Simulation summary

r²SCAN+rVV10 gives the ligand transfer O* + COCl2 → O-COCl* + Cl*, which hands Cl to a top Zr atom (originally bonded to 6 O) on uncovered monoclinic ZrO₂ (1̄11) (A = 1.33 nm² per surface cell) a r(Cl-Zr) at the TS, bond formed of 3.31 Å, a r(C-O) at the TS, bond formed of 2.29 Å, a carbon-chlorine distance in the transition-state geometry, for the bond that breaks of 1.76 Å and an ω_imag at the TS, lower bound on its absolute value of 121 cm-1.